Simulation summary

r²SCAN gives Au_Sn in Ruddlesden-Popper SnBa2O4 [#139] (on 1 of 5 sublattice sites) a calculated widest gap near the Fermi level of 1.462 eV and a calculated gap between filled and empty levels of 0.522 eV.
rev-vdW-DF2 gives Rb2KRhCl6 [P-3m1] a shear modulus (Hill average) of 7.03 GPa, a Young's modulus (Hill average) of 17.29 GPa, an elastic constant C11 of 25.65 GPa, an elastic constant C12 of 7.18 GPa and an elastic constant C13 of 2.46 GPa.
PET-OMAD-S (machine-learned potential) gives Pb4SSeTe2 [#8] a bulk modulus of 45 GPa.
HSE06 gives RhK2Rb2O4 [#12] a calculated widest gap near the Fermi level of 2.500 eV, a calculated gap between filled and empty levels of 2.500 eV and a largest spin moment on one atom of 1.539 μB.
r²SCAN predicts that Bi_Se (next to 4 Zn) in Zn3HgSe2Te2 [#156] (on 1 of 8 sublattice sites) has a substitution energy of 2.46 eV.
vdW-DF gives Co substituting for Rh in CaYRh4Ge4 [Cmmm] (1 in 12) (remark: doubtful: it includes the strain energy of another functional's geometry) a substitution energy of 0.84 eV.
SOGGA11 gives Rh_Ge in GeS2 [#137] (on 1 of 8 sublattice sites) (remark: doubtful: the moment doesn't fit the electron count, so bands are partly filled on this k-mesh) a net spin moment of the cell of 0.763 μB and a largest spin moment on one atom of 0.260 μB.
r²SCAN predicts that Y2Ag2ZrTiS8 [C2/m] has a mean electron effective mass of 0.44 m_e.
PBEsol gives Te_Ta in M-type TaLuO4 (on 1 of 4 sublattice sites) a net spin moment of the cell of 1 μB and a largest spin moment on one atom of 0.154 μB.
r²SCAN gives a (100) slab of Al2AgCo [#119] (7.3-Å-thick slab) a surface energy of 1.63 J/m2.
SevenNet-0 (machine-learned potential) predicts that a neutral Au vacancy in Mg4Pt2PdAu [R-3m] (32-atom cell, from the pure elements) has a formation energy of 0.76 eV.
PBEsol predicts that the (110) surface of Zr3Fe2Cu [P4/mmm] (6.6 Å film) has a surface energy of 1.91 J/m2.
MS1 predicts that a (100) slab of CuIrBa [#12] (15.9-Å-thick slab) has a density of states within about 0.2 eV of the Fermi level of 0.464 states/eV per atom.
HISS gives a (100) slab of RaI4 [#2] (17.4-Å-thick slab) a calculated smallest direct gap of 2.825 eV.
LDA predicts that a (101) slab of IrHf4As [#124] (6.3-Å-thick slab) (remark: doubtful: it includes the strain energy of another functional's geometry) has a surface energy of 2.13 J/m2.
PBEsol predicts that neutral Ar_i in Y6P5As [#12] (36-site supercell) has a density of states within about 0.4 eV of the Fermi level of 0.122 states/eV per atom.
HSE06 gives a (010) slab of V2TiHfO8 [#65] (9.9-Å-thick slab) a net magnetic moment of 0.17 μB/atom.
HSE06 gives Y5Ge2O12 [#12] a density of states within about 0.4 eV of the Fermi level of 0.469 states/eV per atom.
PBEsol predicts that Cd_Zn in Ga5Zn3 [#166] (on 1 of 12 sublattice sites) has a substitution energy of 0.15 eV.
SOGGA gives Mg4CeNdSi4 [I4/mmm] a formation energy of -0.43 eV/atom.
PBEsol predicts that the (10-11) surface of Co3Ge2 [R-3m] (16.6 Å film) has a density of states within about 0.2 eV of the Fermi level of 1.130 states/eV per atom, a spin polarisation near the Fermi level of -41.77 % and a largest spin moment on one atom of 1.249 μB.
r2SCAN+rVV10 gives S_Cl in IrLi2Cl6 [#148] (doped with 16.7% sulfur) a lattice constant a of 6.155 Å, a lattice constant c of 16.98 Å, a mean distance from the doped site to its 3 nearest neighbours of 2.619 Å and a change in volume per atom of 1.615 %.
HSE06 predicts that I_Se in AcKSeTe [#160] (on 1 of 7 sublattice sites) has a calculated widest gap near the Fermi level of 2.439 eV, a net spin moment of the cell of 1 μB and a largest spin moment on one atom of 0.044 μB.
MS-PBEl gives Be2Si2NAs3 [#5] an onset of strong absorption (10 per μm) of 2.485 eV, a reflectance at 589 nm of 33.14 %, a refractive index at 589 nm of 3.709, an extinction coefficient at 589 nm of 0.130, a refractive index at 193 nm of 1.872 and an extinction coefficient at 193 nm of 2.658.